{"compound": "CaKP3O9", "space_group": "P-6c2, #188", "method": "diffusion Monte Carlo on cohesion (with LDA's fixed nodes, against r2SCAN)", "diffusion Monte Carlo correction to the cohesive energy [eV/atom]": -0.05}
{"compound": "aluminium nitride", "method": "diffusion Monte Carlo on cohesion (with LDA's fixed nodes, against r2SCAN+rVV10)", "diffusion Monte Carlo correction to the cohesive energy [eV/atom]": -0.15}
{"compound": "BeBaSiO4", "space_group": "Cm, #8", "method": "diffusion Monte Carlo on cohesion (with LDA's fixed nodes, against r2SCAN)", "diffusion Monte Carlo correction to the cohesive energy [eV/atom]": -0.08}
{"compound": "chondrodite (Mg5Si2O8F2)", "method": "diffusion Monte Carlo on cohesion (with LDA's fixed nodes, against r2SCAN)", "diffusion Monte Carlo correction to the cohesive energy [eV/atom]": -0.03}
{"compound": "trichloromethane", "space_group": "Pnma, #62", "method": "diffusion Monte Carlo on cohesion (with LDA's fixed nodes, against r2SCAN+rVV10)", "diffusion Monte Carlo correction to the cohesive energy [eV/atom]": -0.08}
{"compound": "CaBa2I6", "space_group": "P2_1/c, #14", "method": "diffusion Monte Carlo on cohesion (with LDA's fixed nodes, against r2SCAN+rVV10)", "diffusion Monte Carlo correction to the cohesive energy [eV/atom]": -0.19}
{"compound": "rock-salt SrS", "space_group": "Fm-3m", "method": "diffusion Monte Carlo on cohesion (with LDA's fixed nodes, against r2SCAN)", "diffusion Monte Carlo correction to the cohesive energy [eV/atom]": -0.09}
{"compound": "BaAs2P", "space_group": "C2/m", "method": "diffusion Monte Carlo on cohesion (with LDA's fixed nodes, against r2SCAN+rVV10)", "diffusion Monte Carlo correction to the cohesive energy [eV/atom]": -0.28}
{"compound": "rock-salt BaO", "space_group": "Fm-3m", "method": "diffusion Monte Carlo on cohesion (with LDA's fixed nodes, against r2SCAN)", "diffusion Monte Carlo correction to the cohesive energy [eV/atom]": -0.12}
{"compound": "AsPO5", "space_group": "P212121", "method": "diffusion Monte Carlo on cohesion (with LDA's fixed nodes, against r2SCAN)", "diffusion Monte Carlo correction to the cohesive energy [eV/atom]": 0.02}
{"compound": "Sr2BN2F", "space_group": "Pnma", "method": "diffusion Monte Carlo on cohesion (with LDA's fixed nodes, against r2SCAN+rVV10)", "diffusion Monte Carlo correction to the cohesive energy [eV/atom]": -0.22}
{"compound": "Ba4SbAsO", "space_group": "I4mm, #107", "method": "diffusion Monte Carlo on cohesion (with LDA's fixed nodes, against r2SCAN)", "diffusion Monte Carlo correction to the cohesive energy [eV/atom]": -0.16}
{"compound": "huntite (CaMg3C4O12)", "method": "diffusion Monte Carlo on cohesion (with LDA's fixed nodes, against r2SCAN)", "diffusion Monte Carlo correction to the cohesive energy [eV/atom]": -0.09}
{"compound": "LiSrP", "space_group": "P63/mmc", "method": "diffusion Monte Carlo on cohesion (with LDA's fixed nodes, against r2SCAN)", "diffusion Monte Carlo correction to the cohesive energy [eV/atom]": -0.02}
{"compound": "Sb4Se3S3", "space_group": "Pmc2_1, #26", "method": "diffusion Monte Carlo on cohesion (with LDA's fixed nodes, against r2SCAN+rVV10)", "diffusion Monte Carlo correction to the cohesive energy [eV/atom]": -0.17}
{"compound": "antifluorite dipotassium telluride", "method": "diffusion Monte Carlo on cohesion (with LDA's fixed nodes, against r2SCAN+rVV10)", "diffusion Monte Carlo correction to the cohesive energy [eV/atom]": 0.03}
{"compound": "Ba2SiTe4", "space_group": "P2_1/m, #11", "method": "diffusion Monte Carlo on cohesion (with LDA's fixed nodes, against r2SCAN)", "diffusion Monte Carlo correction to the cohesive energy [eV/atom]": 0.01}
{"compound": "MgSrO2", "space_group": "Pnma, #62", "method": "diffusion Monte Carlo on cohesion (with LDA's fixed nodes, against r2SCAN)", "diffusion Monte Carlo correction to the cohesive energy [eV/atom]": -0.11}
{"compound": "orthorhombic perovskite scandium orthoaluminate", "method": "diffusion Monte Carlo on cohesion (with LDA's fixed nodes, against r2SCAN)", "diffusion Monte Carlo correction to the cohesive energy [eV/atom]": -0.10}
{"compound": "Ca6N3H2Br", "space_group": "P-3m1", "method": "diffusion Monte Carlo on cohesion (with LDA's fixed nodes, against r2SCAN)", "diffusion Monte Carlo correction to the cohesive energy [eV/atom]": -0.17}
{"compound": "MgBe2Te3", "space_group": "Cmc21", "method": "diffusion Monte Carlo on cohesion (with LDA's fixed nodes, against r2SCAN)", "diffusion Monte Carlo correction to the cohesive energy [eV/atom]": -0.04}
{"compound": "BeSiAsP", "space_group": "Cc, #9", "method": "diffusion Monte Carlo on cohesion (with LDA's fixed nodes, against r2SCAN)", "diffusion Monte Carlo correction to the cohesive energy [eV/atom]": -0.10}
{"compound": "Al2BeSiN4", "space_group": "Pmn2_1, #31", "method": "diffusion Monte Carlo on cohesion (with LDA's fixed nodes, against r2SCAN)", "diffusion Monte Carlo correction to the cohesive energy [eV/atom]": 0.00}
{"compound": "zinc-blende BP", "space_group": "F-43m", "method": "diffusion Monte Carlo on cohesion (with LDA's fixed nodes, against r2SCAN)", "diffusion Monte Carlo correction to the cohesive energy [eV/atom]": -0.07}
{"compound": "cubic strontium difluoride", "space_group": "Fm-3m, #225", "method": "diffusion Monte Carlo on cohesion (with LDA's fixed nodes, against r2SCAN)", "diffusion Monte Carlo correction to the cohesive energy [eV/atom]": -0.03}
{"compound": "CaLiP", "space_group": "Pnma, #62", "method": "diffusion Monte Carlo on cohesion (with LDA's fixed nodes, against r2SCAN)", "diffusion Monte Carlo correction to the cohesive energy [eV/atom]": -0.10}
{"compound": "AlSr3Sb3", "space_group": "Cmce, #64", "method": "diffusion Monte Carlo on cohesion (with LDA's fixed nodes, against r2SCAN)", "diffusion Monte Carlo correction to the cohesive energy [eV/atom]": -0.09}
{"compound": "Y2OS2", "space_group": "C2/m", "method": "diffusion Monte Carlo on cohesion (with LDA's fixed nodes, against r2SCAN)", "diffusion Monte Carlo correction to the cohesive energy [eV/atom]": 0.10}
{"compound": "Mg2SrBa3Si4O14", "space_group": "Cm, #8", "method": "diffusion Monte Carlo on cohesion (with LDA's fixed nodes, against r2SCAN)", "diffusion Monte Carlo correction to the cohesive energy [eV/atom]": -0.04}
{"compound": "Mg3(BO3)2", "space_group": "Pnnm", "method": "diffusion Monte Carlo on cohesion (with LDA's fixed nodes, against r2SCAN)", "diffusion Monte Carlo correction to the cohesive energy [eV/atom]": -0.06}
{"compound": "RbTe4", "space_group": "P21/c", "method": "diffusion Monte Carlo on cohesion (with LDA's fixed nodes, against r2SCAN+rVV10)", "diffusion Monte Carlo correction to the cohesive energy [eV/atom]": -0.13}
{"compound": "PN5S3F2", "space_group": "R3m", "method": "diffusion Monte Carlo on cohesion (with LDA's fixed nodes, against r2SCAN+rVV10)", "diffusion Monte Carlo correction to the cohesive energy [eV/atom]": -0.19}